Calculated properties

We ran PBE+rVV10L on a 2D sheet of 3R-tungsten disulfide (2L) and found that its effective mass of electrons is 0.30 m_0.
When CuLaSrBO₅ (P4bm) is calculated with SevenNet-l3i5 (machine-learned potential), the atomic volume is 12.8 A^3/atom.
When a 2D sheet of SnZrS₄ (P2/m) (1L) is calculated with rSCAN, the calculated lowest direct bandgap is 1.259 eV.
We ran PBEsol on Br substituting for Te (site 1 of 6) in a sheet of BiSb3Te6 (1 in 12) (remark: doubtful) and found that its total spin magnetic moment of the cell is 0.333 Bohr magnetons and its max. atomic spin moment ms is 0.022 Bohr magnetons.
We ran LDA on a nitrogen substitutional on selenium (site 2 of 2) in Pd₂Te₂SeS (P3m1) (1/6 substitution) and found that its density of states within about 0.4 eV of the Fermi energy is 0.468 states/eV per atom.
We ran PBEsol on an antimony substitutional on niobium in NbHfO₄ (P4̄m2) (1/4 substitution) (remark: doubtful) and found that its density of states within about 0.4 eV of the Fermi energy is 0.298 states/eV per atom.
We ran r2SCAN on a (100) film of IrCoGeSi (about 14 Å thick (on the ordered crystal's own axes)) and found that its WF is 4.64 eV.
When Co₂Fe(112̄0) (P6̄m2) (6.1 Å slab) is calculated with r2SCAN (remark: doubtful: it includes the strain energy of another functional's geometry), the surface energy per unit area is 2.00 J/m2.
When the (110) surface of Heusler MnNi2Ge (Fm-3m) (6.2 Å film) is calculated with PBE, the net magnetic moment μ is 1.10 Bohr magnetons per atom.
We ran r²SCAN+rVV10 on Cd₂SSe(110) (P4/mmm) (8.3 Å slab) and found that its conduction band minimum below the vacuum level is 5.17 eV.
We ran PBEsol on RuPdZnPb (P4mm) and found that its second-order elastic constant C13 is 120.2 GPa, its second-order elastic constant C33 is 207.7 GPa, its second-order elastic constant C44 is 41.93 GPa, its VRH Poisson's ratio is 0.371, its aggregate compressional wave velocity VP is 4.085 km s⁻¹ and its aggregate shear-wave velocity VS is 1.851 km s⁻¹.
We ran LDA on a silver substitutional on gold in AuSbTe₂ (R3m) (1/7 substitution) and found that its density of states within about 0.4 eV of the Fermi energy is 0.572 states/eV per atom.